DFT results

formula  symmetry  system  method  remark  result
cobalt disilicide  Fm3̄m  freestanding 0.71 nm thick membrane with (100) surface orientation, made, 5 atomic layers, Si-terminated on both sides, ordered Cl adlayer of 7.1 atoms/nm² on the top surface  DFT-r2SCAN  -  density of states at the Fermi level (per atom of the conductor) 0.398 states/(eV atom)
complex-formation equilibrium In(C₂O₄)(H₂O)₄⁺ + C₂O₄²⁻ = In(C₂O₄)₂(H₂O)₂⁻ + 2 H₂O in aqueous medium  -  ligand, in any protonation state: oxalate  r2SCAN-D4/SMD//B3LYP-D4 with 12 explicit outer waters  the same calculation in ωB97M-V/SMD missed its lab check; the method's mean absolute error on like measurements is 1.9 log units  log10 of the binding constant at 25 °C 2.5
gas-phase reaction Hf(CH3)2Cp2 → Hf(CH2)Cp2 + CH4  -  -  ωB97M-V//PBE0-D3(BJ)  not checked against measurements  reaction enthalpy at 298 K 179.8 kJ/mol
dissociative ionization of gaseous IrO₂H into IrO₂ + H⁺ + 2 e⁻ by electron impact  -  -  ωB97M-V//ωB97X-D3(BJ)  not checked against measurements  thermochemical threshold energy at 0 K 16.86 eV
InGaZnO₄ in the amorphous state  -  96 O atoms, non-defective cell, melt-quench realization 8  HSE06 on r2SCAN geometries  such values missed their lab check; a learned potential made the glass  mean size of the quadrupole coupling C_Q of ¹⁷O (over all) 3.77 MHz; mean size of the quadrupole coupling C_Q of ¹⁷O (over the 48 bonded to 3 metals) 4.80 MHz; mean size of the quadrupole coupling C_Q of ¹⁷O (over the 47 bonded to 4 metals) 2.66 MHz
the aqueous half-reaction [Ru(NH3)2(H2O)4]³⁺ + e⁻ ⇌ [Ru(NH3)2(H2O)4]²⁺  -  -  ωB97M-V/SMD//B3LYP-D4 with no outer waters and a literature proton hydration energy  this method missed its lab check; the method's mean absolute error on like measurements is 0.49 V  standard reduction potential vs SHE 0.82 V
Ru₂Al₃  I4/mmm  ruthenium on the aluminum site (Ru_Al), aluminum site, Wyckoff 2a  r2SCAN + dilute-defect thermodynamics  not checked against measurements  effective formation energy at low temperature (stoichiometric crystal) 1.78 eV
pristine Mo(110)  -  reaction Ru(C6H6)(chd) → C12H13Ru* + H* (by C-H scission; Ru(C6H6)(chd) = (benzene)(1,3-cyclohexadiene)ruthenium), 1.12 nm² periodic slab, gas held at 10 Pa  transition-state theory on r2SCAN+rVV10  this method missed its lab check on sticking probabilities; crowded by its periodic images; the adsorbed molecule has a nearly broken bond  Arrhenius activation energy of the reaction from the adsorbed state (250 °C) 1.27 eV; log10 of the prefactor of the reaction from the adsorbed state in s⁻¹ (250 °C) 13.0; log10 of the rate constant of the reaction from the adsorbed state in s⁻¹ (250 °C) 0.7
gas-phase reaction Al(N(CH3)2)2(iPr-amd) → AlH(N(CH3)2)(iPr-amd) + CH3NCH2  -  iPr-amd: N,N'-diisopropylacetamidinate  CCSD(T)//PBE0-D3(BJ)  the same calculation in ωB97M-V missed its lab check on main-group barriers  activation enthalpy at 298 K (one step) 218.5 kJ/mol
diamond cubic silicon  Fd3̄m  zinc-indium pair (Zn_Si–In_Si), charge -1, atom: In with 3 Si at 2.52 Å and 1 Zn at 2.85 Å, part of the defect  r2SCAN ΔSCF  such values missed their lab check, which had only other elements; one k-point can split like atoms by about 0.3 eV; less sure, as charge may have moved towards the hole  core-level In 3d binding-energy shift (relative to In on Si's site at charge -1) 0.70 eV; final-state (screening) part of the In 3d shift (relative to In on Si's site at charge -1) 0.00 eV
OH-terminated amorphous Al₂O₃ (7.2 OH nm⁻²)  -  reaction [C6H5S]* + Mo(CO)6 → [C6H5S]Mo(CO)5* + CO at a full inhibitor layer of benzenethiol (bound by PhSH + OH* → C6H5S* + H2O; 2.7 per nm²), less one molecule per cell,, 1.11 nm² periodic slab, gas held at 10 Pa  transition-state theory on ωB97M-V//r2SCAN+rVV10  not checked against measurements; one patch of a glass that a learned potential made; the slab has a lower form; with estimated vibrations  log10 of the net rate per site in s⁻¹, ignoring competing reactions (150 °C) -4.4; log10 of the net rate per site in s⁻¹, ignoring competing reactions (250 °C) -3.7; log10 of the net rate per site in s⁻¹, ignoring competing reactions (350 °C) -3.2
Ge–Sn bond cleavage in Ge(OH)₃-SnH₃ (a cluster model of GeSn) by F⁻ in aqueous solution  -  plus 3 explicit H2O, etchant conc. 1 M, proceeding associatively on a path other than the lowest found  ωB97M-V/SMD//B3LYP-D4  this method missed its lab check  Gibbs energy barrier at 25 °C (largest rise from the reactants or any minimum reached first) 129.8 kJ/mol